According to r²SCAN+SOC, holes in Ca2P2O7·2H2O [P-1] (remark: The holes are so heavy that they may hop rather than move in bands, which the calculation assumes) has a thermoelectric power at 600 K and a carrier density of 1e+18 cm⁻³ of 803 μV K⁻¹, a thermoelectric power at 600 K and a carrier density of 1e+19 cm⁻³ of 605 μV K⁻¹, a thermoelectric power at 600 K and a carrier density of 1e+20 cm⁻³ of 406 μV K⁻¹ and a thermoelectric power at 600 K and a carrier density of 1e+21 cm⁻³ of 207 μV K⁻¹.
At the r²SCAN+SOC level, electrons in CuHg2GaSe4 [I-42m] (remark: The undoped crystal's own electrons and holes change the coefficient by 10 μV/K or more up to 10¹⁸ per cm³ at 300 K, up to 10¹⁹ at 600 K and up to 10¹⁹ at 900 K, and the second set's often at heavier doping and lower temperature too. Those values hang on the gap, and on giving electrons and holes the same relaxation time. r2SCAN can close a real gap) shows a thermoelectric power at 600 K and a carrier density of 1e+18 cm⁻³ of -68 μV K⁻¹ and a thermoelectric power at 600 K and a carrier density of 1e+19 cm⁻³ of -80 μV K⁻¹.
At the HSE06+SOC level, holes in rock-salt SrSe [Fm-3m] shows a thermoelectric power at 600 K and a carrier density of 1e+18 cm⁻³ of 590 μV K⁻¹, a thermoelectric power at 600 K and a carrier density of 1e+19 cm⁻³ of 393 μV K⁻¹, a thermoelectric power at 600 K and a carrier density of 1e+20 cm⁻³ of 205 μV K⁻¹ and a thermoelectric power at 600 K and a carrier density of 1e+21 cm⁻³ of 75 μV K⁻¹.
According to HSE06+SOC, holes in Mg2ZnTeO6 [R3] has a thermoelectric power at 600 K and a carrier density of 1e+18 cm⁻³ of 835 μV K⁻¹, a thermoelectric power at 600 K and a carrier density of 1e+19 cm⁻³ of 636 μV K⁻¹, a thermoelectric power at 600 K and a carrier density of 1e+20 cm⁻³ of 438 μV K⁻¹ and a thermoelectric power at 600 K and a carrier density of 1e+21 cm⁻³ of 241 μV K⁻¹.
At the HSE06+SOC level, holes in AuBS2 [C2/c] shows a thermoelectric power at 600 K and a carrier density of 1e+18 cm⁻³ of 605 μV K⁻¹, a thermoelectric power at 600 K and a carrier density of 1e+19 cm⁻³ of 408 μV K⁻¹, a thermoelectric power at 600 K and a carrier density of 1e+20 cm⁻³ of 218 μV K⁻¹ and a thermoelectric power at 600 K and a carrier density of 1e+21 cm⁻³ of 65 μV K⁻¹.
According to r²SCAN+SOC, holes in C12H16Br2N2Na2O7S2 [C2] (remark: The holes are so heavy that they may hop rather than move in bands, which the calculation assumes) has a thermoelectric power at 600 K and a carrier density of 1e+18 cm⁻³ of 782 μV K⁻¹, a thermoelectric power at 600 K and a carrier density of 1e+19 cm⁻³ of 583 μV K⁻¹, a thermoelectric power at 600 K and a carrier density of 1e+20 cm⁻³ of 384 μV K⁻¹ and a thermoelectric power at 600 K and a carrier density of 1e+21 cm⁻³ of 176 μV K⁻¹.
According to r²SCAN+SOC, holes in Ag2GeSe2S [Cmc21] (remark: The undoped crystal's own electrons and holes change the coefficient by 10 μV/K or more up to 10¹⁸ per cm³ at 600 K and up to 10¹⁹ at 900 K, and the second set's often at heavier doping and lower temperature too. Those values, of which some even have their sign reversed, hang on the gap, and on giving electrons and holes the same relaxation time. r2SCAN usually makes a gap too narrow. HSE06 gives these bands a gap of 1.05 eV) has a thermoelectric power at 600 K and a carrier density of 1e+18 cm⁻³ of 368 μV K⁻¹, a thermoelectric power at 600 K and a carrier density of 1e+19 cm⁻³ of 414 μV K⁻¹, a thermoelectric power at 600 K and a carrier density of 1e+20 cm⁻³ of 226 μV K⁻¹ and a thermoelectric power at 600 K and a carrier density of 1e+21 cm⁻³ of 103 μV K⁻¹.
According to r²SCAN+SOC, holes in BaGe2As2 [P42mc] (remark: The undoped crystal's own electrons and holes change the coefficient by 10 μV/K or more up to 10¹⁸ per cm³ at 600 K and up to 10¹⁹ at 900 K, and the second set's often at heavier doping and lower temperature too. Those values hang on the gap, and on giving electrons and holes the same relaxation time. r2SCAN usually makes a gap too narrow. HSE06 gives these bands a gap of 0.69 eV) has a thermoelectric power at 600 K and a carrier density of 1e+18 cm⁻³ of 280 μV K⁻¹, a thermoelectric power at 600 K and a carrier density of 1e+19 cm⁻³ of 236 μV K⁻¹ and a thermoelectric power at 600 K and a carrier density of 1e+20 cm⁻³ of 89 μV K⁻¹.
According to HSE06+SOC, electrons in CaPtF6 [R-3] (remark: The electrons are so heavy that they may hop rather than move in bands, which the calculation assumes) has a thermoelectric power at 600 K and a carrier density of 1e+18 cm⁻³ of -862 μV K⁻¹, a thermoelectric power at 600 K and a carrier density of 1e+19 cm⁻³ of -664 μV K⁻¹, a thermoelectric power at 600 K and a carrier density of 1e+20 cm⁻³ of -466 μV K⁻¹ and a thermoelectric power at 600 K and a carrier density of 1e+21 cm⁻³ of -267 μV K⁻¹.
At the r²SCAN+SOC level, electrons in Ca2TiO4 [I4/mmm] shows a thermoelectric power at 600 K and a carrier density of 1e+18 cm⁻³ of -606 μV K⁻¹, a thermoelectric power at 600 K and a carrier density of 1e+19 cm⁻³ of -407 μV K⁻¹, a thermoelectric power at 600 K and a carrier density of 1e+20 cm⁻³ of -210 μV K⁻¹ and a thermoelectric power at 600 K and a carrier density of 1e+21 cm⁻³ of -44 μV K⁻¹.
According to r²SCAN+SOC, electrons in Cu3TaTeSe2S [Cm] has a thermoelectric power at 600 K and a carrier density of 1e+18 cm⁻³ of -705 μV K⁻¹, a thermoelectric power at 600 K and a carrier density of 1e+19 cm⁻³ of -507 μV K⁻¹, a thermoelectric power at 600 K and a carrier density of 1e+20 cm⁻³ of -310 μV K⁻¹ and a thermoelectric power at 600 K and a carrier density of 1e+21 cm⁻³ of -120 μV K⁻¹.
At the HSE06+SOC level, holes in SnGe(PO4)2 [C2/m] shows a thermoelectric power at 600 K and a carrier density of 1e+18 cm⁻³ of 770 μV K⁻¹, a thermoelectric power at 600 K and a carrier density of 1e+19 cm⁻³ of 571 μV K⁻¹, a thermoelectric power at 600 K and a carrier density of 1e+20 cm⁻³ of 373 μV K⁻¹ and a thermoelectric power at 600 K and a carrier density of 1e+21 cm⁻³ of 180 μV K⁻¹.
According to HSE06+SOC, electrons in FeOCl-type TiNBr has a thermoelectric power at 600 K and a carrier density of 1e+18 cm⁻³ of -546 μV K⁻¹, a thermoelectric power at 600 K and a carrier density of 1e+19 cm⁻³ of -348 μV K⁻¹, a thermoelectric power at 600 K and a carrier density of 1e+20 cm⁻³ of -152 μV K⁻¹ and a thermoelectric power at 600 K and a carrier density of 1e+21 cm⁻³ of -22 μV K⁻¹.
According to r²SCAN+SOC, electrons in Ga2Se5 [C2/m] has a thermoelectric power at 600 K and a carrier density of 1e+18 cm⁻³ of -520 μV K⁻¹, a thermoelectric power at 600 K and a carrier density of 1e+19 cm⁻³ of -326 μV K⁻¹, a thermoelectric power at 600 K and a carrier density of 1e+20 cm⁻³ of -158 μV K⁻¹ and a thermoelectric power at 600 K and a carrier density of 1e+21 cm⁻³ of -52 μV K⁻¹.
At the r²SCAN+SOC level, electrons in CsSnSe3 [P-1] shows a thermoelectric power at 600 K and a carrier density of 1e+18 cm⁻³ of -562 μV K⁻¹, a thermoelectric power at 600 K and a carrier density of 1e+19 cm⁻³ of -365 μV K⁻¹, a thermoelectric power at 600 K and a carrier density of 1e+20 cm⁻³ of -184 μV K⁻¹ and a thermoelectric power at 600 K and a carrier density of 1e+21 cm⁻³ of -66 μV K⁻¹.
According to HSE06+SOC, holes in RbOH [Cmc21] has a thermoelectric power at 600 K and a carrier density of 1e+18 cm⁻³ of 776 μV K⁻¹, a thermoelectric power at 600 K and a carrier density of 1e+19 cm⁻³ of 578 μV K⁻¹, a thermoelectric power at 600 K and a carrier density of 1e+20 cm⁻³ of 381 μV K⁻¹ and a thermoelectric power at 600 K and a carrier density of 1e+21 cm⁻³ of 202 μV K⁻¹.